Computed values

InGaZnO4 (P2/m), Al on Ga's site next to a vacancy of Ga, Ga and Zn ordered in rows, charge -2, spin 1/2, about Cs symmetry, nucleus: O with 1 Al at 1.81 Å and 2 Zn at 1.90 Å, 2.57 Å from the atom with the most spin
functional: HSE06
isotropic ¹⁷O HFCC: -29.4 MHz
axial component of the ¹⁷O hyperfine tensor, (A∥ − A_iso)/2: -23.9 MHz
oxygen-17 quadrupole coupling constant (QCC): 3.17 MHz
nuclear quadrupole coupling asymmetry η: 0.71
spin density integrated over the atom's Voronoi cell: 0.143 electrons
l = 0 projected spin population in the atom's PAW sphere: 0.005 electrons

cubic IrAl (Pm-3m), freestanding 1.95 nm (100) film, 13 atomic planes, both outermost planes Al, [011] transport at 300 K
functional: r2SCAN
remark: not checked against measurements; the relaxation wasn't fully converged; magnetic here, unlike the bulk, perhaps spuriously
Sharvin conductance per unit width with E_F shifted by -0.2 eV: 7.78 G₀/nm
Sharvin conductance per unit width with E_F shifted by -0.1 eV: 7.76 G₀/nm
Sharvin conductance per unit width with E_F shifted by +0.1 eV: 9.22 G₀/nm
Sharvin conductance per unit width with E_F shifted by +0.2 eV: 10.9 G₀/nm

bare ruthenium(0001), tetrakis(dimethylamido)hafnium adsorbed on a full inhibitor layer of N,N-dimethylaniline (bound by PhNMe2 → C8H10N* + ½ H2; 1.9 per nm²), 10 Pa gas pressure, 1.57 nm² cell
functional: transition-state theory on rev-vdW-DF2//r2SCAN+rVV10
remark: not checked against measurements; with estimated vibrations
log10 of the equilibrium site occupancy (fraction of sites) by the intact molecule at 250 °C, neglecting reactions: -8.7

gaseous Hf(NMe2)(OH)3
functional: PBE0-D3(BJ)
d(Hf-N), centre to ligand: 2.021 Å
d(Hf-O), centre to ligand: 1.931 Å
IAO atomic charge at the Hf centre: 1.59 e
Bader charge of the central Hf atom: 2.65 e

polar orthorhombic (Pca21) HfO2 with Sc on 6.25% of the cation sites and compensating vacancies on 1.56% of the O sites, (111) film at -2% biaxial strain, one quasi-random Hf30Sc2O63 cell, single domain, axis 1 the long one and 3 along the polarization as counted from fluorite
functional: PBEsol
remark: not checked against measurements
e33: -1.45 C/m²
e31: -0.94 C/m²
e32: -1.36 C/m²
e15: -0.10 C/m²
e24: 0.70 C/m²

gas-phase dissociative ionization e⁻ + Ir(chd) → Ir + chd⁺ + 2 e⁻, chd: 1,3-cyclohexadiene
functional: B2GP-PLYP-D3(BJ)//ωB97X-D3(BJ)
remark: not checked against measurements; includes a large, rough spin-orbit shift
minimum energy thermochemically required for the reaction at 0 K: 10.58 eV

the aqueous conversion of [Ce(C6H4O2)(OH)(H2O)4] (distorted pentagonal bipyramidal, doublet, ligand bound by 2 phenolic O) to [Ce(C6H4O2)(OH)(H2O)3] (trigonal prismatic, doublet, ligand bound by 2 phenolic O), balanced by liquid water; ligand, in any protonation state: catecholate
functional: r2SCAN-D4/SMD//B3LYP-D4 with no outer waters
remark: not checked against measurements; Ce's f orbital was held fixed, which can move it by several kJ/mol
ΔG°(25 °C): -2.8 kJ/mol

bare Mo(110), reaction MoO2Cl2 → MoOCl2* + O* at a full inhibitor layer of pivalic acid (bound by tBuCOOH → C5H9O* + O* + ½ H2; 2.6 per nm²), 1.54 nm² cell, gas at 10 Pa
functional: transition-state theory on optB88-vdW//r2SCAN+rVV10
remark: not checked against measurements; from a constrained structure, not a true saddle; the inhibitors move aside, over an unknown barrier; the rate leaves out the wait in a deeper state, so may be far too fast; the top may be a constrained point on the way into the layer; with estimated vibrations
Arrhenius activation energy of the reaction from the adsorbed state at 400 °C: 0.45 eV
common logarithm of the forward reaction rate coefficient (per second, from the adsorbed state) at 400 °C: 8.8
base-10 logarithm of the reverse rate coefficient in s⁻¹ at 400 °C: -1.9
base-10 logarithm of the reactive sticking coefficient, 400 °C: -4.8

Ta(NtBu)(NEt2)3 adsorbed on Si0.5Ge0.5(100)-(2×1), with one H on each dimer atom, molecular adsorption, coverage 0.41 nm⁻²
functional: HSE06-D3//r2SCAN+rVV10
remark: not checked against measurements; one random arrangement of the alloy
adsorption energy, negative when adsorption is favourable: -1.02 eV

pristine (100) surface of TiN, reaction C6H6 → C6H5* + H* (by C-H scission, with the H going to the surface's N), 10 Pa gas pressure, 1.16 nm² cell
functional: transition-state theory on r2SCAN+rVV10
remark: this method missed its lab check on sticking probabilities; its electronic state is in doubt; the product can fall back, so it assumes a further step that takes 1 s; with estimated vibrations
log10 of the site-normalized net reaction rate in s⁻¹ at 150 °C, with competing channels neglected: -17.7
log10 of the site-normalized net reaction rate in s⁻¹ at 250 °C, with competing channels neglected: -16.5
log10 of the site-normalized net reaction rate in s⁻¹ at 350 °C, with competing channels neglected: -15.6
log10 of the site-normalized net reaction rate in s⁻¹ at 450 °C, with competing channels neglected: -15.0

tetragonal Ta4N5 (I4/m), structure optimized with r2SCAN
functional: r2SCAN
ballistic conductance per unit area across the (001) plane: 0.749 ×10¹⁵ S/m²
ballistic conductance per unit area across the (100) plane: 0.244 ×10¹⁵ S/m²
ballistic conductance per unit area across the (110) plane: 0.254 ×10¹⁵ S/m²
ballistic conductance per unit area across the (101) plane: 0.681 ×10¹⁵ S/m²
ballistic conductance per unit area across the (111) plane: 0.630 ×10¹⁵ S/m²

P on the Co site at the Σ11 (113)[1-10] symmetric tilt grain boundary in fluorite CoSi2, 1 solute atom per 0.94 nm²
functional: PBEsol
remark: not checked against measurements; the fracture surfaces are metastable
Rice-Wang strengthening energy per solute atom (positive = strengthening, negative = embrittling), solute left at its as-cleaved site: -0.53 eV

AlMe3 adsorbed on hydroxylated MgO(111), with 13.1 bridging OH per nm², molecular adsorption, coverage 1.09 nm⁻²
functional: ωB97M-V//r2SCAN+rVV10
remark: not checked against measurements
E_ads (vs. ½ Al2Me6): -1.18 eV

phosphosilicate glass with one P to eight Si (modelled as Si32P4O74), reaction P-O + HF → P-F + H-O of one molecule with one P-O bond, at one 1.59 Å bond picked for a low product, with the attacked P bonded to 4 O, and the leaving O to 2 P at an angle of 132° to the bond, with the molecule beside it, before it reacts
functional: r2SCAN+rVV10
remark: the glass is a bond-switching model
QTAIM charge of the attacked P center: 3.77 e
net Bader charge on the departing O: -1.55 e
Bader charge q of the F from the incoming molecule: -0.80 e
partial charge (Bader) on the transferred H: 0.76 e

bare Pnma-NiSi(010) (shortest cell edge along b), surface Ni atom (bonded to 5 Si, and to Si of the adsorbate; 1.4 Å below the adsorbate-free surface's top heavy atom) beside reacted SiH2 (split into SiH (on Ni and Si) and H (on Ni)), coverage 0.89 × 10¹⁴ cm⁻²
functional: r2SCAN+rVV10
remark: the thin slab distorts; the surface is metastable, as it has a lower form; other products may be lower
minimum Ni–Si bond length: 2.29 Å
longest Ni–Si bond length: 2.44 Å
Ni–Si bond length to the adsorbate: 2.41 Å

antimony substituted for silicon at the (113) twin boundary in C54-structured TiSi2, solute coverage of one atom per 0.72 nm², a < b < c setting
functional: PBEsol
remark: not checked against measurements; the fracture surfaces are metastable
Δ(2γ_int) per solute atom in the Rice-Wang model, solute at its most stable site on either fracture surface (negative = embrittling): -1.16 eV

hexagonal molybdenum phosphide (P-6m2)
functional: r2SCAN
remark: not checked against measurements
bulk ballistic conductance per unit area along [1-100] at 300 K: 0.593 ×10¹⁵ S/m²

O-deficient, La-doped monoclinic ZrO2 (P21/c), 6.25% of cation sites holding La and 1.56% of O sites empty for charge neutrality, zero stress, one Zr30La2O63 special quasirandom structure (SQS)
functional: r2SCAN
remark: not checked against measurements
mean high-frequency relative permittivity: 4.82

(101) surface of α-cristobalite SiO2 bearing 2.4 trimethylsiloxy and 2.4 OH groups per square nanometer, Cl atom (in BCl2; bonded to B; one of 2 alike) of reacted BCl3 (split into CH3BCl2 (with CH3 from the slab, with no bond to the surface) and Cl (on Si)), coverage 0.61 × 10¹⁴ cm⁻²
functional: r2SCAN on r2SCAN+rVV10 geometries
remark: one of several forms of this termination; other products may be lower
ground-state q_Bader(Cl): -0.71 e
Bader charge on Cl in the core-hole state, including the charge of the hole: 0.05 e
ΔN_Bader of the adsorbate (core-hole state minus ground state, overestimates charge transfer): 0.20
range of initial-state Cl 2p3/2 core-level shifts among like atoms (max − min): 0.07 eV

3C-silicon carbide, substitutional Hf on the C site (HfC), Δμ_i = 0 for all elements, relative to the elemental phases
functional: rev-vdW-DF2 with HSE06 band edges
remark: not converged with the cell's size; not checked against measurements
defect formation energy with E_F halfway between the VBM and CBM: 7.95 eV
ground-state defect charge for E_F − E_V = E_g/2: 2 e

added tin atom in sp²-hybridized amorphous BN, in charge state +2, E_F = (E_VBM + E_CBM)/2, averaged over the most favourable site per cell
functional: HSE06 on r2SCAN geometries
remark: not checked against measurements; the glass is a bond-switching model; the glass settled further in some cells; this method may prefer other sites
solution energy (atomic Sn reference): -2.40 eV

bare copper(111), tricarbonyl(trimethylenemethane)ruthenium adsorbed on a full inhibitor layer of CF3COOH (bound by CF3COOH → C2O2F3* + ½ H2; 6.1 per nm²), 10 Pa gas pressure, 1.48 nm² cell
functional: transition-state theory on r2SCAN+rVV10
remark: not checked against measurements; with estimated vibrations
log10 of the equilibrium site occupancy (fraction of sites) by the intact molecule at 250 °C, neglecting reactions: -11.2

Ba-substituted polar orthorhombic Hf0.5Zr0.5O2 with Ba on 3.12% of cation sites and 1.56% of the O sites vacant to compensate it, one Zr16Hf15BaO63 quasi-random supercell as a single-domain (111) film, equibiaxial strain of -2%, Voigt axes set with 1 on the long axis and 3 on the polarization vector counted from the fluorite structure
functional: r2SCAN+rVV10
remark: not checked against measurements
e33: -2.13 C/m²
e31: -1.28 C/m²
e32: -2.02 C/m²
e15: -0.16 C/m²
e24: 0.65 C/m²

amorphous hydrogenated silicon carbonitride (a-SiCN:H) containing 39 at.% hydrogen (Si36N22C28H54 model), reaction Si-N + H2S → Si-SH + H-N of one molecule with one Si-N bond, single site selected for low TS energy: bond length 1.77 Å, attacked Si bound to 2 N and 2 C, leaving N bound to 1 H and 2 Si at 116° and 118° to the breaking bond
functional: PBE0-D3(BJ) on r2SCAN+rVV10 geometries
remark: the glass is a bond-switching model
calculated band gap E_g at Γ of the pristine host (no molecule present): 5.49 eV
calculated zone-center band gap of the supercell with the intact molecule next to the reaction site: 5.61 eV